At the optB88-vdW level, TaWS3Se [P3m1] (remark: doubtful: it includes the strain energy of another functional's geometry) shows a formation energy per atom of -1.03 eV per atom.